Relaxed structures from a DFT study of CO2 adsorbed on Ir(111) precovered with 3.9 CO per nm²

They can include metastable forms and reference structures, such as a clean host or a free molecule. Learned potentials proposed many of the starting structures, and made any amorphous part.

A slab (C5Ir96O6), relaxed in rev-vdW-DF2 with the first 64 atoms held:
107
Lattice="10.9144 0 0 -5.4572 9.4522 0 0 0 27.5" pbc="T T F"
Ir 1.364 0.788 6
Ir 4.093 0.788 6
Ir 6.822 0.788 6
Ir 9.55 0.788 6
Ir 0 3.151 6
Ir 2.729 3.151 6
Ir 5.457 3.151 6
Ir 8.186 3.151 6
Ir -1.364 5.514 6
Ir 1.364 5.514 6
Ir 4.093 5.514 6
Ir 6.822 5.514 6
Ir -2.729 7.877 6
Ir 0 7.877 6
Ir 2.729 7.877 6
Ir 5.457 7.877 6
Ir 0 0 8.228
Ir 2.729 0 8.228
Ir 5.457 0 8.228
Ir 8.186 0 8.228
Ir -1.364 2.363 8.228
Ir 1.364 2.363 8.228
Ir 4.093 2.363 8.228
Ir 6.822 2.363 8.228
Ir -2.729 4.726 8.228
Ir 0 4.726 8.228
Ir 2.729 4.726 8.228
Ir 5.457 4.726 8.228
Ir -4.093 7.089 8.228
Ir -1.364 7.089 8.228
Ir 1.364 7.089 8.228
Ir 4.093 7.089 8.228
Ir 0 1.575 10.456
Ir 2.729 1.575 10.456
Ir 5.457 1.575 10.456
Ir 8.186 1.575 10.456
Ir -1.364 3.938 10.456
Ir 1.364 3.938 10.456
Ir 4.093 3.938 10.456
Ir 6.822 3.938 10.456
Ir -2.729 6.301 10.456
Ir 0 6.301 10.456
Ir 2.729 6.301 10.456
Ir 5.457 6.301 10.456
Ir -4.093 8.665 10.456
Ir -1.364 8.665 10.456
Ir 1.364 8.665 10.456
Ir 4.093 8.665 10.456
Ir 1.364 0.788 12.684
Ir 4.093 0.788 12.684
Ir 6.822 0.788 12.684
Ir 9.55 0.788 12.684
Ir 0 3.151 12.684
Ir 2.729 3.151 12.684
Ir 5.457 3.151 12.684
Ir 8.186 3.151 12.684
Ir -1.364 5.514 12.684
Ir 1.364 5.514 12.684
Ir 4.093 5.514 12.684
Ir 6.822 5.514 12.684
Ir -2.729 7.877 12.684
Ir 0 7.877 12.684
Ir 2.729 7.877 12.684
Ir 5.457 7.877 12.684
Ir 2.731 0.009 14.902
Ir 1.384 2.357 14.894
Ir 4.093 2.365 14.901
Ir 6.837 2.364 14.93
Ir 9.537 2.361 14.909
Ir -0.001 4.723 14.89
Ir 2.744 4.735 14.901
Ir 5.472 4.721 14.908
Ir 8.173 4.731 14.936
Ir -4.083 7.079 14.911
Ir -1.373 7.083 14.902
Ir 1.385 7.08 14.9
Ir 4.097 7.073 14.9
Ir 0.006 9.45 14.893
Ir 2.743 9.436 14.902
Ir 5.457 9.442 14.893
Ir 0.033 1.591 17.044
Ir 5.464 1.545 17.055
Ir 8.208 1.557 17.108
Ir -1.321 3.933 17.067
Ir 1.357 3.939 17.056
Ir 4.094 3.933 17.055
Ir 0.014 6.289 17.058
Ir 5.457 6.325 17.071
Ir -4.103 8.673 17.062
Ir -1.337 8.667 17.056
Ir 1.335 8.656 17.056
Ir 4.107 8.69 17.171
Ir 2.743 1.569 17.312
Ir 6.808 3.928 17.292
Ir -2.709 6.323 17.291
Ir 2.73 6.294 17.295
O 8.514 1.078 19.116
C 6.713 3.777 19.134
C 2.71 6.164 19.142
C -2.615 6.478 19.133
C 3.746 9.421 19.11
C 2.75 1.575 19.159
O 4.18 8.792 20.046
O 2.757 1.579 20.313
O 6.653 3.675 20.282
O 2.683 6.05 20.288
O -2.549 6.575 20.28

A slab (C5Ir96O6), relaxed in rev-vdW-DF2 with the first 64 atoms held:
107
Lattice="10.9144 0 0 -5.4572 9.4522 0 0 0 27.5" pbc="T T F"
Ir 1.364 0.788 6
Ir 4.093 0.788 6
Ir 6.822 0.788 6
Ir 9.55 0.788 6
Ir 0 3.151 6
Ir 2.729 3.151 6
Ir 5.457 3.151 6
Ir 8.186 3.151 6
Ir -1.364 5.514 6
Ir 1.364 5.514 6
Ir 4.093 5.514 6
Ir 6.822 5.514 6
Ir -2.729 7.877 6
Ir 0 7.877 6
Ir 2.729 7.877 6
Ir 5.457 7.877 6
Ir 0 0 8.228
Ir 2.729 0 8.228
Ir 5.457 0 8.228
Ir 8.186 0 8.228
Ir -1.364 2.363 8.228
Ir 1.364 2.363 8.228
Ir 4.093 2.363 8.228
Ir 6.822 2.363 8.228
Ir -2.729 4.726 8.228
Ir 0 4.726 8.228
Ir 2.729 4.726 8.228
Ir 5.457 4.726 8.228
Ir -4.093 7.089 8.228
Ir -1.364 7.089 8.228
Ir 1.364 7.089 8.228
Ir 4.093 7.089 8.228
Ir 0 1.575 10.456
Ir 2.729 1.575 10.456
Ir 5.457 1.575 10.456
Ir 8.186 1.575 10.456
Ir -1.364 3.938 10.456
Ir 1.364 3.938 10.456
Ir 4.093 3.938 10.456
Ir 6.822 3.938 10.456
Ir -2.729 6.301 10.456
Ir 0 6.301 10.456
Ir 2.729 6.301 10.456
Ir 5.457 6.301 10.456
Ir -4.093 8.665 10.456
Ir -1.364 8.665 10.456
Ir 1.364 8.665 10.456
Ir 4.093 8.665 10.456
Ir 1.364 0.788 12.684
Ir 4.093 0.788 12.684
Ir 6.822 0.788 12.684
Ir 9.55 0.788 12.684
Ir 0 3.151 12.684
Ir 2.729 3.151 12.684
Ir 5.457 3.151 12.684
Ir 8.186 3.151 12.684
Ir -1.364 5.514 12.684
Ir 1.364 5.514 12.684
Ir 4.093 5.514 12.684
Ir 6.822 5.514 12.684
Ir -2.729 7.877 12.684
Ir 0 7.877 12.684
Ir 2.729 7.877 12.684
Ir 5.457 7.877 12.684
Ir -1.358 2.36 14.883
Ir 1.369 2.367 14.908
Ir 4.1 2.36 14.884
Ir 6.825 2.37 14.912
Ir 0.009 4.721 14.913
Ir 2.723 4.718 14.915
Ir 5.465 4.722 14.913
Ir 8.182 4.719 14.912
Ir -4.087 7.085 14.884
Ir -1.359 7.095 14.912
Ir 1.37 7.086 14.885
Ir 4.097 7.098 14.915
Ir -2.718 9.446 14.912
Ir -0.003 9.445 14.912
Ir 2.737 9.447 14.913
Ir 5.456 9.446 14.908
Ir 0 1.575 17.064
Ir 2.751 1.567 17.065
Ir 5.457 1.576 17.069
Ir 8.204 1.571 17.065
Ir -1.352 3.925 17.065
Ir 4.107 3.925 17.068
Ir -2.729 6.302 17.069
Ir 0.022 6.295 17.068
Ir 2.728 6.302 17.071
Ir 5.476 6.297 17.068
Ir -4.074 8.649 17.065
Ir 1.382 8.649 17.068
Ir 1.378 3.925 17.313
Ir 6.836 3.93 17.314
Ir -1.347 8.654 17.315
Ir 4.111 8.659 17.313
C 1.324 3.815 19.148
C 4.179 8.761 19.148
C 6.838 3.929 19.159
C -1.336 8.648 19.16
O 1.284 3.73 20.302
O 6.844 3.925 20.314
O -1.33 8.645 20.314
O 4.233 8.838 20.302
O 3.827 5.667 20.83
C 2.815 6.251 20.882
O 1.803 6.836 20.918

A slab (C5Ir96O6), relaxed in rev-vdW-DF2 with the first 64 atoms held:
107
Lattice="10.9144 0 0 -5.4572 9.4522 0 0 0 27.5" pbc="T T F"
Ir 1.364 0.788 6
Ir 4.093 0.788 6
Ir 6.822 0.788 6
Ir 9.55 0.788 6
Ir 0 3.151 6
Ir 2.729 3.151 6
Ir 5.457 3.151 6
Ir 8.186 3.151 6
Ir -1.364 5.514 6
Ir 1.364 5.514 6
Ir 4.093 5.514 6
Ir 6.822 5.514 6
Ir -2.729 7.877 6
Ir 0 7.877 6
Ir 2.729 7.877 6
Ir 5.457 7.877 6
Ir 0 0 8.228
Ir 2.729 0 8.228
Ir 5.457 0 8.228
Ir 8.186 0 8.228
Ir -1.364 2.363 8.228
Ir 1.364 2.363 8.228
Ir 4.093 2.363 8.228
Ir 6.822 2.363 8.228
Ir -2.729 4.726 8.228
Ir 0 4.726 8.228
Ir 2.729 4.726 8.228
Ir 5.457 4.726 8.228
Ir -4.093 7.089 8.228
Ir -1.364 7.089 8.228
Ir 1.364 7.089 8.228
Ir 4.093 7.089 8.228
Ir 0 1.575 10.456
Ir 2.729 1.575 10.456
Ir 5.457 1.575 10.456
Ir 8.186 1.575 10.456
Ir -1.364 3.938 10.456
Ir 1.364 3.938 10.456
Ir 4.093 3.938 10.456
Ir 6.822 3.938 10.456
Ir -2.729 6.301 10.456
Ir 0 6.301 10.456
Ir 2.729 6.301 10.456
Ir 5.457 6.301 10.456
Ir -4.093 8.665 10.456
Ir -1.364 8.665 10.456
Ir 1.364 8.665 10.456
Ir 4.093 8.665 10.456
Ir 1.364 0.788 12.684
Ir 4.093 0.788 12.684
Ir 6.822 0.788 12.684
Ir 9.55 0.788 12.684
Ir 0 3.151 12.684
Ir 2.729 3.151 12.684
Ir 5.457 3.151 12.684
Ir 8.186 3.151 12.684
Ir -1.364 5.514 12.684
Ir 1.364 5.514 12.684
Ir 4.093 5.514 12.684
Ir 6.822 5.514 12.684
Ir -2.729 7.877 12.684
Ir 0 7.877 12.684
Ir 2.729 7.877 12.684
Ir 5.457 7.877 12.684
Ir 0.01 0.003 14.912
Ir 5.458 0.013 14.907
Ir 8.194 0.002 14.887
Ir 1.358 2.349 14.908
Ir -1.355 2.358 14.909
Ir 4.109 2.357 14.911
Ir 6.817 2.366 14.916
Ir -2.732 4.736 14.914
Ir -0.006 4.718 14.881
Ir 2.741 4.714 14.892
Ir 5.473 4.74 14.912
Ir -1.372 7.084 14.903
Ir 1.363 7.093 14.897
Ir 4.114 7.089 14.901
Ir 6.824 7.077 14.93
Ir -2.728 9.441 14.888
Ir 2.745 1.561 17.068
Ir 8.201 1.559 17.065
Ir -1.341 3.928 17.065
Ir 1.374 3.949 17.061
Ir 4.079 3.932 17.063
Ir 6.839 3.921 17.07
Ir 0.041 6.291 17.061
Ir 2.714 6.29 17.062
Ir 1.386 8.638 17.067
Ir -4.064 8.672 17.067
Ir -1.357 8.665 17.067
Ir 4.075 8.67 17.065
Ir 0.018 1.566 17.317
Ir 5.471 1.563 17.308
Ir -2.68 6.291 17.303
Ir 5.436 6.292 17.302
C -2.512 6.289 19.142
C 5.26 6.315 19.139
C 5.503 1.546 19.154
C 0.041 1.589 19.158
O 5.535 1.526 20.308
O 0.069 1.612 20.314
O -2.405 6.289 20.292
O 5.14 6.335 20.289
O 3.127 3.654 20.541
C 2.163 4.315 20.598
O 1.199 4.975 20.65

A slab (C5Ir96O6), relaxed in rev-vdW-DF2 with the first 64 atoms held:
107
Lattice="10.9144 0 0 -5.4572 9.4522 0 0 0 27.5" pbc="T T F"
Ir 1.364 0.788 6
Ir 4.093 0.788 6
Ir 6.822 0.788 6
Ir 9.55 0.788 6
Ir 0 3.151 6
Ir 2.729 3.151 6
Ir 5.457 3.151 6
Ir 8.186 3.151 6
Ir -1.364 5.514 6
Ir 1.364 5.514 6
Ir 4.093 5.514 6
Ir 6.822 5.514 6
Ir -2.729 7.877 6
Ir 0 7.877 6
Ir 2.729 7.877 6
Ir 5.457 7.877 6
Ir 0 0 8.228
Ir 2.729 0 8.228
Ir 5.457 0 8.228
Ir 8.186 0 8.228
Ir -1.364 2.363 8.228
Ir 1.364 2.363 8.228
Ir 4.093 2.363 8.228
Ir 6.822 2.363 8.228
Ir -2.729 4.726 8.228
Ir 0 4.726 8.228
Ir 2.729 4.726 8.228
Ir 5.457 4.726 8.228
Ir -4.093 7.089 8.228
Ir -1.364 7.089 8.228
Ir 1.364 7.089 8.228
Ir 4.093 7.089 8.228
Ir 0 1.575 10.456
Ir 2.729 1.575 10.456
Ir 5.457 1.575 10.456
Ir 8.186 1.575 10.456
Ir -1.364 3.938 10.456
Ir 1.364 3.938 10.456
Ir 4.093 3.938 10.456
Ir 6.822 3.938 10.456
Ir -2.729 6.301 10.456
Ir 0 6.301 10.456
Ir 2.729 6.301 10.456
Ir 5.457 6.301 10.456
Ir -4.093 8.665 10.456
Ir -1.364 8.665 10.456
Ir 1.364 8.665 10.456
Ir 4.093 8.665 10.456
Ir 1.364 0.788 12.684
Ir 4.093 0.788 12.684
Ir 6.822 0.788 12.684
Ir 9.55 0.788 12.684
Ir 0 3.151 12.684
Ir 2.729 3.151 12.684
Ir 5.457 3.151 12.684
Ir 8.186 3.151 12.684
Ir -1.364 5.514 12.684
Ir 1.364 5.514 12.684
Ir 4.093 5.514 12.684
Ir 6.822 5.514 12.684
Ir -2.729 7.877 12.684
Ir 0 7.877 12.684
Ir 2.729 7.877 12.684
Ir 5.457 7.877 12.684
Ir 2.735 0.005 14.904
Ir 5.457 -0.001 14.88
Ir 8.187 0.007 14.923
Ir 1.383 2.355 14.897
Ir 4.094 2.358 14.913
Ir 6.835 2.361 14.911
Ir 9.544 2.355 14.905
Ir -2.731 4.737 14.904
Ir 0.001 4.717 14.887
Ir 2.745 4.74 14.914
Ir 5.469 4.735 14.914
Ir -4.085 7.076 14.925
Ir -1.377 7.088 14.895
Ir 1.369 7.106 14.905
Ir 4.094 7.083 14.921
Ir 5.462 9.439 14.884
Ir 0.003 6.265 17.04
Ir 5.484 1.55 17.066
Ir 0.024 1.566 17.06
Ir -1.331 3.924 17.059
Ir 1.367 3.935 17.056
Ir 4.107 3.918 17.062
Ir 6.827 3.918 17.064
Ir 2.718 6.281 17.113
Ir -4.09 8.679 17.065
Ir -1.335 8.657 17.052
Ir 4.145 8.684 17.055
Ir 1.366 8.636 17.174
Ir 2.747 1.566 17.307
Ir 8.207 1.57 17.305
Ir -2.683 6.289 17.299
Ir 5.456 6.29 17.295
C -2.47 6.298 19.137
C 5.35 6.28 19.141
O 2.392 6.779 19.115
C 1.71 7.892 19.102
C 2.759 1.559 19.155
C 8.258 1.693 19.151
O 1.268 8.523 20.034
O 2.766 1.553 20.308
O 8.309 1.796 20.298
O -2.329 6.306 20.283
O 5.294 6.272 20.292

A slab (C5Ir96O6), relaxed in rev-vdW-DF2 with the first 64 atoms held:
107
Lattice="10.9144 0 0 -5.4572 9.4522 0 0 0 27.5" pbc="T T F"
Ir 1.364 0.788 6
Ir 4.093 0.788 6
Ir 6.822 0.788 6
Ir 9.55 0.788 6
Ir 0 3.151 6
Ir 2.729 3.151 6
Ir 5.457 3.151 6
Ir 8.186 3.151 6
Ir -1.364 5.514 6
Ir 1.364 5.514 6
Ir 4.093 5.514 6
Ir 6.822 5.514 6
Ir -2.729 7.877 6
Ir 0 7.877 6
Ir 2.729 7.877 6
Ir 5.457 7.877 6
Ir 0 0 8.228
Ir 2.729 0 8.228
Ir 5.457 0 8.228
Ir 8.186 0 8.228
Ir -1.364 2.363 8.228
Ir 1.364 2.363 8.228
Ir 4.093 2.363 8.228
Ir 6.822 2.363 8.228
Ir -2.729 4.726 8.228
Ir 0 4.726 8.228
Ir 2.729 4.726 8.228
Ir 5.457 4.726 8.228
Ir -4.093 7.089 8.228
Ir -1.364 7.089 8.228
Ir 1.364 7.089 8.228
Ir 4.093 7.089 8.228
Ir 0 1.575 10.456
Ir 2.729 1.575 10.456
Ir 5.457 1.575 10.456
Ir 8.186 1.575 10.456
Ir -1.364 3.938 10.456
Ir 1.364 3.938 10.456
Ir 4.093 3.938 10.456
Ir 6.822 3.938 10.456
Ir -2.729 6.301 10.456
Ir 0 6.301 10.456
Ir 2.729 6.301 10.456
Ir 5.457 6.301 10.456
Ir -4.093 8.665 10.456
Ir -1.364 8.665 10.456
Ir 1.364 8.665 10.456
Ir 4.093 8.665 10.456
Ir 1.364 0.788 12.684
Ir 4.093 0.788 12.684
Ir 6.822 0.788 12.684
Ir 9.55 0.788 12.684
Ir 0 3.151 12.684
Ir 2.729 3.151 12.684
Ir 5.457 3.151 12.684
Ir 8.186 3.151 12.684
Ir -1.364 5.514 12.684
Ir 1.364 5.514 12.684
Ir 4.093 5.514 12.684
Ir 6.822 5.514 12.684
Ir -2.729 7.877 12.684
Ir 0 7.877 12.684
Ir 2.729 7.877 12.684
Ir 5.457 7.877 12.684
Ir 8.181 0.002 14.916
Ir -1.367 2.373 14.914
Ir 1.36 2.354 14.884
Ir 4.105 2.351 14.892
Ir 6.838 2.376 14.911
Ir -0.008 4.721 14.902
Ir 2.727 4.73 14.897
Ir 5.478 4.726 14.899
Ir 8.188 4.713 14.931
Ir -4.083 7.091 14.911
Ir -1.364 7.078 14.888
Ir 1.365 7.102 14.908
Ir 4.101 7.092 14.887
Ir -5.448 9.448 14.909
Ir -2.736 9.438 14.909
Ir 0.014 9.447 14.91
Ir 0.023 1.565 17.067
Ir 2.739 1.585 17.066
Ir 5.443 1.569 17.061
Ir 8.204 1.558 17.069
Ir 1.404 3.929 17.061
Ir 4.079 3.928 17.059
Ir -2.701 6.309 17.067
Ir 0.007 6.301 17.067
Ir 2.749 6.276 17.066
Ir 5.439 6.306 17.064
Ir 4.107 8.648 17.065
Ir -1.349 8.651 17.069
Ir -1.318 3.928 17.304
Ir 6.799 3.928 17.302
Ir -4.076 8.655 17.315
Ir 1.377 8.652 17.309
C -1.154 3.92 19.141
C 6.604 3.932 19.137
C -4.088 8.641 19.159
C 1.382 8.66 19.154
O -1.047 3.91 20.292
O 6.468 3.933 20.286
O -4.1 8.625 20.314
O 1.386 8.666 20.309
O 3.139 1.972 20.471
C 2.794 3.088 20.535
O 2.448 4.204 20.595
